formula & system & method & remark & result \\
\hline
amorphous Ga-Zn mixed oxide with a molar Ga-to-Zn ratio of 1:5 & Zn atom (bonded to 3 O; 3.54 Å from the defect) at interstitial H (charge -1; as a hydroxyl; nearest metals Zn at 2.5 Å, Zn at 2.5 Å, Zn at 2.6 Å, Zn at 2.6 Å and Zn at 2.9 Å) & HSE06 on r2SCAN geometries & such values missed their lab check; a learned potential made the glass; it may ionize in a larger cell; metals trap two of the electrons, and in HSE06 such forms are almost never as stable as charge +1; includes a lasting rearrangement of the glass & quadrupole coupling C_Q of ⁶⁷Zn 13.8 MHz \\
amorphous In-Zn mixed oxide with a molar In-to-Zn ratio of 1:5 & Zn atom (bonded to 4 O; to 5 O without the defect; 2.55 Å from the defect) at interstitial H (charge -1; as a hydroxyl; nearest metals Zn at 2.5 Å, Zn at 2.5 Å, Zn at 2.6 Å, Zn at 2.7 Å and In at 2.9 Å) & DFT (r2SCAN) & such values missed their lab check; a learned potential made the glass; it may ionize in a larger cell; metals trap two of the electrons, and in HSE06 such forms are almost never as stable as charge +1; includes a lasting rearrangement of the glass & quadrupole coupling C_Q of ⁶⁷Zn 33.8 MHz; field-gradient asymmetry η 0.63 \\
amorphous Ga-Zn mixed oxide with a molar Ga-to-Zn ratio of 1:1 & Zn atom (bonded to 4 O; 2.39 Å from the defect) at interstitial H (charge +1; as a hydroxyl; nearest metals Zn at 2.4 Å, Ga at 2.4 Å, Zn at 2.4 Å, Ga at 2.6 Å and Zn at 3.0 Å) & HSE06 on r2SCAN geometries & such values missed their lab check; a learned potential made the glass; the sign means little, as η is near 1 & quadrupole coupling C_Q of ⁶⁷Zn -22.4 MHz \\